{"formula": "tetragonal AgLi2RbBr4", "sg": "I-42m", "xc": "r²SCAN+rVV10 shifted to the HSE06 gap", "RI (long-wavelength limit)": 1.76, "clamped-ion dielectric permittivity ε(∞)": 3.09, "refractive index n (λ = 589 nm)": 1.79, "birefringence Δn at long wavelengths": 0.019, "birefringence value (Δn) at λ = 589 nm": 0.020, "Abbe number V_d": 32}
{"formula": "monoclinic GaInF4", "sg": "C2/c", "xc": "r²SCAN+rVV10 shifted to the HSE06 gap", "RI (long-wavelength limit)": 1.63, "clamped-ion dielectric permittivity ε(∞)": 2.67, "refractive index n (λ = 589 nm)": 1.68, "birefringence Δn at long wavelengths": 0.040, "birefringence value (Δn) at λ = 589 nm": 0.046, "Abbe number V_d": 19}
{"formula": "cubic CaTeF6", "sg": "Fm-3m", "xc": "r²SCAN shifted to the HSE06 gap", "RI (long-wavelength limit)": 1.51, "clamped-ion dielectric permittivity ε(∞)": 2.27, "refractive index n (λ = 589 nm)": 1.53, "Abbe number V_d": 30, "photon energy at which the direct absorption coefficient reaches 1 μm⁻¹ [eV]": 5.75, "computed optical absorption onset relative to E_g [eV]": 0.00}
{"formula": "orthorhombic La2GeNbN5", "sg": "Cmc2_1", "xc": "r²SCAN shifted to the HSE06 gap", "RI (long-wavelength limit)": 2.82, "clamped-ion dielectric permittivity ε(∞)": 7.92, "refractive index n (λ = 589 nm)": 3.08, "birefringence Δn at long wavelengths": 0.256, "birefringence value (Δn) at λ = 589 nm": 0.304, "photon energy at which the direct absorption coefficient reaches 1 μm⁻¹ [eV]": 1.81}
{"formula": "orthorhombic NiBa2H6", "sg": "Cmce", "xc": "r²SCAN shifted to the HSE06 gap", "RI (long-wavelength limit)": 2.21, "clamped-ion dielectric permittivity ε(∞)": 4.89, "refractive index n (λ = 589 nm)": 2.48, "birefringence Δn at long wavelengths": 0.265, "birefringence value (Δn) at λ = 589 nm": 0.546, "photon energy at which the direct absorption coefficient reaches 1 μm⁻¹ [eV]": 2.70}
{"formula": "tetragonal TiNiMg30O32", "sg": "P4/mmm", "xc": "r²SCAN+U shifted to the HSE06 gap", "RI (long-wavelength limit)": 1.72, "clamped-ion dielectric permittivity ε(∞)": 2.97, "refractive index n (λ = 589 nm)": 1.74, "birefringence Δn at long wavelengths": 0.055, "birefringence value (Δn) at λ = 589 nm": 0.071, "photon energy at which the direct absorption coefficient reaches 1 μm⁻¹ [eV]": 3.56}
{"formula": "spinel cadmium aluminum sulfide", "sg": "Fd-3m", "xc": "r²SCAN shifted to the HSE06 gap", "RI (long-wavelength limit)": 2.38, "clamped-ion dielectric permittivity ε(∞)": 5.68, "refractive index n (λ = 589 nm)": 2.48, "Abbe number V_d": 20, "photon energy at which the direct absorption coefficient reaches 1 μm⁻¹ [eV]": 3.64, "computed optical absorption onset relative to E_g [eV]": 0.11}
{"formula": "tetragonal ZnTl2RbBr5", "sg": "I4/mcm", "xc": "r²SCAN shifted to the HSE06 gap + spin-orbit coupling", "RI (long-wavelength limit)": 2.06, "clamped-ion dielectric permittivity ε(∞)": 4.25, "refractive index n (λ = 589 nm)": 2.15, "birefringence Δn at long wavelengths": 0.042, "birefringence value (Δn) at λ = 589 nm": 0.059, "Abbe number V_d": 15}
{"formula": "La4Al6O15", "sg": "C2/c", "xc": "r²SCAN shifted to the HSE06 gap", "RI (long-wavelength limit)": 1.80, "clamped-ion dielectric permittivity ε(∞)": 3.22, "refractive index n (λ = 589 nm)": 1.82, "birefringence Δn at long wavelengths": 0.016, "birefringence value (Δn) at λ = 589 nm": 0.016, "Abbe number V_d": 49}
{"formula": "monoclinic V2TiSrO8", "sg": "C2/c", "xc": "r²SCAN shifted to the HSE06 gap", "RI (long-wavelength limit)": 2.06, "clamped-ion dielectric permittivity ε(∞)": 4.26, "refractive index n (λ = 589 nm)": 2.14, "birefringence Δn at long wavelengths": 0.036, "birefringence value (Δn) at λ = 589 nm": 0.037, "Abbe number V_d": 19}
{"formula": "Rb2Na2ThTe4", "sg": "C2/m", "xc": "r²SCAN+rVV10 shifted to the HSE06 gap", "RI (long-wavelength limit)": 2.35, "clamped-ion dielectric permittivity ε(∞)": 5.52, "refractive index n (λ = 589 nm)": 2.65, "birefringence Δn at long wavelengths": 0.121, "birefringence value (Δn) at λ = 589 nm": 0.207, "photon energy at which the direct absorption coefficient reaches 1 μm⁻¹ [eV]": 2.33}
{"formula": "monoclinic XeF3", "sg": "P2_1/c", "xc": "r²SCAN shifted to the HSE06 gap + spin-orbit coupling", "RI (long-wavelength limit)": 1.73, "clamped-ion dielectric permittivity ε(∞)": 3.00, "refractive index n (λ = 589 nm)": 1.77, "birefringence Δn at long wavelengths": 0.157, "birefringence value (Δn) at λ = 589 nm": 0.168, "Abbe number V_d": 28}